Simulation summary

Calculations on the reaction [C2H5O]* + Ru(tmm)(CO)3 → [C2H5O]Ru(tmm)(CO)2* + CO (Ru(tmm)(CO)3 = tricarbonyl(trimethylenemethane)ruthenium) at a full inhibitor layer of ethanol (bound by EtOH + OH* → C2H5O* + H2O; 5.6 per nm²), less one molecule per cell, on model native oxide of Cu: Cu2O(100), bridging OH coverage 5.6 per nm² (A = 1.43 nm² per cell) with HSE06-D3(BJ)//r²SCAN+rVV10 (remark: not checked against measurements; a surface atom is drawn up, over an unknown barrier) yield a reaction energy (from the separated reactants to the adsorbed products) of 2.06 eV and a reaction energy (from the separated reactants to the separated products) of 3.02 eV.
Calculations on the Al(i) defect in cubic BAs (F-43m) (atoms exchanged with reservoirs of the pure elements) with HSE06 hybrid DFT (remark: a lower state may be missing; not checked against measurements) yield a formation energy with Fermi level in mid gap of 6.65 eV, a most stable charge with Fermi level in mid gap of 2 e, a formation energy with Fermi level at valence band top (charge +3) of 4.29 eV, a formation energy with Fermi level at valence band top (charge +2) of 4.82 eV, a formation energy with Fermi level at valence band top (charge +1) of 5.77 eV and a formation energy with Fermi level at valence band top (charge 0) of 7.54 eV.
With ωB97M-V//ωB97X-D3(BJ), we obtain for the gas-phase abstraction MoH2Cp2 + H → MoHCp2 + H2 (remark: this method missed its lab check on transition metals' reaction enthalpies) a reaction enthalpy at 298 K of -154.5 kJ/mol, a Gibbs energy of reaction at 100 °C and 1 bar of -164.2 kJ/mol, a Gibbs energy of reaction at 200 °C and 1 bar of -166.6 kJ/mol, a Gibbs energy of reaction at 300 °C and 1 bar of -168.9 kJ/mol and a Gibbs energy of reaction at 400 °C and 1 bar of -171.1 kJ/mol.
Calculations on gaseous GeH2 (name: germylene) with PBE0-D3(BJ)//ωB97X-D3(BJ) (remark: not checked against measurements) yield an adiabatic ionization energy (the cation is in loosely held pieces) of 8.80 eV, a vertical electron affinity of 1.12 eV, an adiabatic electron affinity of 1.16 eV and an anion vertical detachment energy of 1.14 eV.
With scalar-relativistic r²SCAN, we obtain for an isolated neutral Br–Y atom pair (unrestricted formalism, lowest electronic state obtained) a net number of unpaired spins (2.2 Å apart) of 0.00.
With r²SCAN-D4//ωB97X-D3(BJ), we obtain for the AlCl(NSi2H6) + Cl⁺ + 2e⁻ channel in the electron ionization of gas-phase AlCl2(NSi2H6) (remark: not checked against measurements) a thermochemical threshold energy at 0 K of 17.97 eV.
Calculations on gaseous SbO2F (name: fluorodioxoantimony) with ωB97X-D3(BJ) yield a zero-point energy of 0.192 eV.
Calculations on the Mg(Hf) defect in monoclinic HfO2 (lowest formation energy configuration for each q) with DD-r²SCAN (remark: not checked against measurements) yield a relaxation volume (charge 0) of 0.5 Å³, a slope of the formation energy with tensile biaxial strain in the (001) plane (charge 0) of 24 meV/% and a slope of the formation energy with tensile strain under uniaxial stress along [100] (charge 0) of -40 meV/%.
Calculations on a Ga atom (neighbours O at 1.83, 1.88 and 1.90 Å; H at 1.56 Å; nearest metal Zn at 2.95 Å; 1.56 Å from the defect) at an O vacancy holding two H (charge +2; as one H on metal and a hydroxyl; the missing O was bonded to 2 Ga and 2 Zn; nearest metals Ga at 1.8 Å, Zn at 2.6 Å, Zn at 2.9 Å, Ga at 3.0 Å and Zn at 3.1 Å) in amorphous Ga-Zn mixed oxide with a molar Ga-to-Zn ratio of 1:1 with HSE06 on r²SCAN geometries (remark: such values missed their lab check; a learned potential made the glass) yield a quadrupole coupling C_Q of ⁷¹Ga of -26.7 MHz and a field-gradient asymmetry η of 0.07.
With harmonic transition-state theory on RPBE//rev-vdW-DF2, we obtain for the reaction SiI2CH3* → SiICH3* + I* on Si-terminated Mo3Si(110) a log10 of the forward rate constant in s⁻¹ (200 °C) of 10.9, a log10 of the forward rate constant in s⁻¹ (300 °C) of 11.2, a log10 of the forward rate constant in s⁻¹ (400 °C) of 11.5 and a log10 of the backward rate constant in s⁻¹ (300 °C, per site at unit coverages) of 10.5.
With RPBE//r²SCAN+rVV10, we obtain for the reaction Cu(CH3CN)2* + 2 Cl* → Cu vacancy + CuCl2(CH3CN)2(g) at a top Cu atom (originally bonded to 4 Cl) on CuCl2 (001) (surface area of 1.67 nm² per cell) (remark: not checked against measurements; a lower magnetic state may exist; a state may be metastable; its electronic state is in doubt) a desorption energy of the etch product of 0.17 eV.
With r²SCAN+rVV10, we obtain for one triplet O2 molecule in low-density amorphous SiO2 network (at one cell's bottleneck, in a ring of 9 Si and 9 O atoms, centred 2.63 Å from the nearest atom of the undisturbed glass, closest contact O to O 2.74 Å, at the transition state) (remark: the glass is a bond-switching model; the search can miss sites where the gas takes an electron or reacts) a harmonic wavenumber of the guest with the glass held still (highest mode) of 1640 cm-1, a harmonic wavenumber of the guest with the glass held still (2nd highest mode) of 180 cm-1, a harmonic wavenumber of the guest with the glass held still (3rd highest mode) of 140 cm-1 and a harmonic wavenumber of the guest with the glass held still (4th highest mode) of 50 cm-1.
Calculations on a shorted capacitor of wurtzite Al0.67Sc0.33N (0001) between Al(111) electrodes (8 cation planes thick, ordered alloy with zigzag chains of the rarer cation, fcc Al strained to fit the film, abrupt single-domain model, with 2/3 N added for each outermost cation at its top interface, polarized away from the top interface, at the interface that the polarization points away from) with r²SCAN+rVV10 (remark: not checked against measurements; an electrode reconstructed) yield an areal density of contacts from the film's N to the electrode's Al of 36.2 per nm², a shortest length of contacts from the film's N to the electrode's Al of 1.82 Å, a mean length of contacts from the film's N to the electrode's Al of 1.88 Å, an areal density of contacts from the film's Sc to the electrode's Al of 10.9 per nm², a shortest length of contacts from the film's Sc to the electrode's Al of 2.89 Å and a mean length of contacts from the film's Sc to the electrode's Al of 2.90 Å.
With r2SCAN meta-GGA, we obtain for the Ag(Ir) defect in Ir (remark: the same calculation in PBEsol missed its lab check) an isotropic principal value of the elastic dipole (positive if it expands the crystal) of 5.4 eV.
With transition-state theory on r²SCAN+rVV10, we obtain for H2O adsorbed on a full inhibitor layer of aniline (bound by aniline + OH* → C6H6N* + H2O; 3.6 per nm²) on wurtzite-type CoO(0001) surface with a bridging OH coverage of 5.7 nm⁻² (model of the native oxide of Co) (surface cell area 1.40 nm², p = 10 Pa) (remark: this method missed its lab check on layers' densities and losses; includes a rearrangement of the surface) a log10 of the equilibrium fractional coverage by the intact molecule, ignoring reactions (250 °C) of -4.3.
Calculations on WO2F⁻ formation by electron attachment to gas-phase WO2F2 with loss of a neutral fluorine atom with ωB97M-V//ωB97X-D3(BJ) (remark: not checked against measurements) yield a thermochemical threshold energy at 0 K of 3.42 eV.